{"compound": "hexagonal GaN", "system": "missing gallium atom neighboring gallium-site manganese, charge -3, spin 2, about Cs symmetry, nucleus: Ga with 4 N at 1.93 to 1.96 Å, 3.27 Å from the atom with the most spin, mean of 2 alike", "method": "HSE", "remark": "may be spin-contaminated", "⁶⁹Ga quadrupole coupling constant [MHz]": -7.64, "asymmetry of the EFG tensor": 0.30, "integrated spin magnetization in the atom's Voronoi volume [electrons]": 0.006, "net s-electron spin within the atom's projector augmented-wave sphere [electrons]": 0.002, "p-projected spin magnetization within the atom's PAW sphere [electrons]": 0.003, "d-projected spin magnetization within the atom's PAW sphere [electrons]": 0.001}